DFT results

With GGA-PBEsol, we obtain for the band of the in-plane vibration of H bonded to three Ru (the higher in wavenumber of 2 such; one mode per cell) at the reacting site after the step NMe2* → MeN=CH2* + H* (earlier: NMe2 is adsorbed alone) on clean Ru(0001) (simulation cell of 1.0 nm²) (remark: such values missed their lab check in r2SCAN+rVV10; the product may have lower forms) a harmonic wavenumber of 874 cm-1.
Calculations on the band of the bend of NH bonded to three Al (the lower in wavenumber of 2 such; one mode per cell) at the reacting site before the step O-H* + HfCl4 → O-HfCl3* + HCl on AlN(10-10) fully covered with Al–OH and N–H groups (one adsorbate per top-layer Al or N) (simulation cell of 0.9 nm²) with GGA-PBEsol yield a harmonic wavenumber of 914 cm-1.
Calculations on Mg on Si's site next to Si on N's site in β-Si3N4 in P63/m (charge -1, C1 symmetry, local vibrational mode: the 6th highest of 6, mostly of atoms other than the defect's Mg, in a phonon gap) with r²SCAN (remark: its lab check passed, but had no case like this; the structure may be metastable in r2SCAN) yield a harmonic wavenumber of 808 cm-1.
With rev-vdW-DF2, we obtain for the band of the bend of OH bonded to two Al (mixed with the bend of OH bonded to two Al and Ti; the 3rd highest in wavenumber of 3 such; 2 modes per cell) at the reacting site after the step O-SiMe3* + TiCl4 → O-TiCl3* + SiMe3Cl (earlier: SiMe3(NMe2) binds at O-H and loses NMe2 as HNMe2) on hydroxylated α-Al<sub>2</sub>O<sub>3</sub>(0001) (15.3 bridging OH/nm²) (simulation cell of 1.4 nm²) (remark: such values missed their lab check in r2SCAN+rVV10; the product may have lower forms; less sure, as it couples to atoms that were held) a harmonic wavenumber (intensity-weighted mean) of 800 cm-1.
With r²SCAN+rVV10, we obtain for the band of the Si-N stretch of NH2 bonded to Si (one mode per cell) at the reacting site after the step N-H* + Hf(NEtMe)4 → N-Hf(NEtMe)3* + HNEtMe on NH<sub>2</sub>-terminated α-cristobalite SiO<sub>2</sub>(101) (4.9 NH<sub>2</sub>/nm²) (simulation cell of 1.6 nm²) (remark: such values missed their lab check in r2SCAN+rVV10; one of several forms of this termination; the product may have lower forms) a harmonic wavenumber of 928 cm-1 and a harmonic wavenumber with D in place of H of 878 cm-1.
Calculations on the band of the Si-O stretch of O bonded to Ga and Si (mixed with the Ga-O stretch of O bonded to Ga and Si; one mode per cell) at the reacting site before the step O-H* + O-SiH2(NHtBu)* → (O)2SiH2* + tBuNH2 (earlier: SiH2(NHtBu)2 binds at O-H and loses NHtBu as tBuNH2) on amorphous InGaZnO4 with 6.9 OH per nm² (1.2 nm² cell) with GGA-PBEsol (remark: such values missed their lab check in r2SCAN+rVV10; one small patch, and a learned potential made the glass) yield a harmonic wavenumber of 957 cm-1.
Calculations on a nitrogen dopant on an oxygen site (N<sub>O</sub>) in A-lanthanum oxide (charge +4, at a 4-fold site of O, C1 but nearly Cs symmetry, local vibrational mode: the 3rd highest of 3, mostly of atoms other than the defect's N) with r²SCAN (remark: its lab check passed, but had no case like this) yield a harmonic wavenumber of 648 cm-1 and a harmonic wavenumber (¹⁵N in place of ¹⁴N at the defect's N) of 647 cm-1.
Calculations on a gain peak (mostly the O-H stretch of OH bonded to Hf and Mo) in the infrared difference spectrum (after less before, reacting groups only, field normal to the surface, 20 cm-1 line width) of the step O-H* + MoO2Cl2 → O-MoO2Cl* + HCl on amorphous HfO<sub>2</sub> with a surface OH density of 6.7 nm⁻² (simulation cell of 1.2 nm²) with r²SCAN+rVV10 (remark: such values missed their lab check in r2SCAN+rVV10; one small patch, and a learned potential made the glass; the product may have lower forms) yield a harmonic wavenumber of 3718 cm-1.
With PBEsol at r²SCAN's lattice, we obtain for Cd on Ga's site next to S on N's site in wurtzite GaN in P63mc (charge 0, Cs symmetry, local vibrational mode: the 3rd highest of 3, mainly a stretch of Cd-S, in a phonon gap) (remark: its lab check passed, but had no case like this) a harmonic wavenumber of 366 cm-1.
Calculations on the band of the rock of CH3 bonded to Si (the 3rd highest in wavenumber of 3 such; one mode per cell) at the reacting site after the step Si-H* + SiMe3(NMe2) → Si-SiMe3* + HNMe2 on dimerized 2×1 (100) surface of Si<sub>0.5</sub>Ge<sub>0.5</sub> with one hydrogen atom chemisorbed on each dimer atom (simulation cell of 1.2 nm²) with rev-vdW-DF2 (remark: one random arrangement of the alloy; the product may have lower forms) yield a harmonic wavenumber of 664 cm-1.
With GGA-PBEsol, we obtain for the band of the symmetric N-H stretch of NH2 bonded to Hf and Si (one mode per cell) at the reacting site after the step N-H* + Hf(NEtMe)4 → N-Hf(NEtMe)3* + HNEtMe on Si(100)-(2×1), with one NH2 and one H on each dimer, and every NH2 on the same side of the row (1.2 nm² cell) (remark: the product may have lower forms) a harmonic wavenumber of 3304 cm-1.
Calculations on the band of the antisymmetric deformation of CH3 bonded to Si (6 modes per cell) at the reacting site after the step O-H* + SiMe3(NMe2) → O-SiMe3* + HNMe2 on hydroxyl-bearing (111) face of Y<sub>2</sub>O<sub>3</sub> (bixbyite structure) with 3.1 OH per nm² in bridging sites (simulation cell of 1.9 nm²) with rev-vdW-DF2 (remark: such values missed their lab check in r2SCAN+rVV10; the product may have lower forms) yield a harmonic wavenumber (intensity-weighted mean) of 1421 cm-1.
With r²SCAN, we obtain for Mg on Ga's site next to interstitial H in zinc-blende GaAs in F-43m (charge 0, Cs symmetry, local vibrational mode: the 2nd highest of 5) (remark: the cell may be too small; less sure, as it changed much with one k-point) a harmonic wavenumber of 623 cm-1, a harmonic wavenumber (D in place of the defect's H) of 462 cm-1 and a harmonic wavenumber (²⁶Mg in place of ²⁴Mg at the defect's Mg) of 621 cm-1.
With PBEsol at r²SCAN's lattice, we obtain for Hf on Al's site next to interstitial H in rhombohedral LaAlO3 in R-3c (charge +1, C1 symmetry, local vibrational mode: the 2nd highest of 4, mainly a stretch of Hf-H) (remark: may depend on the cell's size and k-points) a harmonic wavenumber of 990 cm-1.